Calculated properties

In2PSb [P4/mmm, tetragonal] was studied in PET-MAD-S 1.6 (machine-learned potential), where its E_form equals 0.02 eV atom⁻¹.
Within PET-OMAD-S (machine-learned potential), MgO2Zn [Cm, monoclinic] (uniaxially strained by +1.5% along [100]) is found to have a volume of 11.9 Å^3/atom.
AlInS3 [R32, rhombohedral] was studied in MACE-MPA-0+D3(BJ) (machine-learned potential), where its min. optical phonon freq. at Γ (imag. as negative) equals 82.86 1/cm.
BaO6PbSn2 [Amm2, orthorhombic] was studied in r²SCAN (remark: without LO-TO splitting), where its maximum zone-center phonon frequency (no LO-TO splitting) equals 706 1/cm.
B6Y [Pm-3m, cubic] was studied in GGA-PBEsol, where its volume equals 9.7 Å^3/atom.
Cd2MgSe4Zn [I-4, tetragonal] was studied in GLLB-SC, where its electron band mass equals 0.15 m_e.
Within GGA-PBE, Al2Ru [I4/mmm, tetragonal] (at p = 8 GPa) is found to have a volume of 13.4 Å^3/atom.
orthorhombic BaO3Ti (uniaxially strained by +1.5% along [001]) was studied in GGA-PBEsol, where its static dielectric constant κ equals 112.0. When unstrained BaO3Ti (orthorhombic, Amm2) is measured, the static permittivity is 800 (213 to 268 K, approximate, below 1e8 Hz).
Within HSE06@PBE, an ultrathin sheet of AgBiCl4 (εxx = +4%, other strain components zero, x ∥ shortest lattice vector) is found to have a theoretical minimum direct energy gap of 2.936 eV.
GeHfO8Zr2 [Amm2, orthorhombic] was studied in r²SCAN, where its mass per unit volume equals 7.083 g/cm^3, its avg. NN distance rNN equals 1.957 Å, its lattice constant a equals 3.581 Å, its unit cell dimension b equals 6.885 Å, its lattice constant c equals 10.68 Å and its avg. NN distance at the Ge site (4 neighbors) equals 1.894 Å.
Within r²SCAN, Al2Ni [Immm, orthorhombic] ((001) biaxial strain, ε∥ = -2.4%, ε⊥ = 0) is found to have a theoretical bandgap energy of 0.00 eV.
HfNb2Si4Ta [Pmm2, orthorhombic] was studied in GGA-PBE, where its volume equals 16.4 Å^3/atom.